Calculated properties

Ga4SiO8 (C2/m) by an optimally tuned hybrid with spin-orbit coupling => calculated band gap Eg 5.79 eV
zirconium titanium germanide (ZrTi2Ge) (No. 63) by r2SCAN meta-GGA => largest local moment 0.62 μ_B, μ_0M_s 0.00 T, Fermi-level spin polarization magnitude 0.00 %, energy gain of the FM state over the most stable alternative spin configuration -14 meV per magnetic atom
potassium neodymium tungsten oxide (KNdW2O8) (No. 12) by r2SCAN meta-GGA (remark: 4f moments left out) => magnetic moment 0.00 μB per atom
Ag-Al compound Ag7Al3 (No. 59), slab: large by r2SCAN meta-GGA (remark: −2.90 eV on another face) => r2SCAN adsorption energy of O relative to that of OOH -3.63 eV
Nb-Cu-Al compound NbCuAl2 (No. 123) by r2SCAN meta-GGA => modulus of rigidity (G) 95 GPa, Young's modulus (Y) 235 GPa
Dy2Co2In (Cmmm), (111) surface by r2SCAN meta-GGA => E_vac − EF 3.81 eV
zirconium chromium arsenide (Zr16CrAs15) (No. 229) by r2SCAN meta-GGA => V/N 20.4 Å³ per atom
rubidium molybdenum oxide (Rb2MoO4) (No. 12) by HSE06 hybrid DFT => calculated band gap Eg 5.97 eV
Sc-Pd-Ga compound Sc2PdGa8 (No. 123), (100) slab by r2SCAN meta-GGA => surface energy per unit area 1.02 J/m^2
YHf2N3 (P-3m1), dilute Zr solute by r2SCAN meta-GGA => solution energy of Zr -1.68 eV, solution energy of Zr referenced to its chemical potential at saturation 0.13 eV, Zr impurity relaxation volume Ω_rel 1.1 Å^3
HfCuGeAs (P4/nmm), (112) surface by r2SCAN meta-GGA => surface energy per unit area 1.23 J/m^2
BiSb3Te6 (R-3m) by r²SCAN+rVV10 => calculated band gap Eg of an isolated single layer 0.99 eV
Ce-Sn compound Ce2Sn5 (No. 65) by r²SCAN+rVV10 (remark: the magnetic order is undecided) => magnetic moment 0.00 μB per atom
GdTaRu2 (Fm-3m) by r2SCAN meta-GGA => enthalpy of formation -0.27 eV/atom
Ca4RhSn (C2/c) by r²SCAN+rVV10 => ρ 3.59 g/cc, E_compound − E_competing phases 41 meV per atom, cohesion energy 3.53 eV/atom, D(EF) 0.56 per eV per atom
Ti-Rh-Cu compound Ti2Rh3Cu (No. 123), (111) slab by r2SCAN meta-GGA => surface energy per unit area 2.20 J/m^2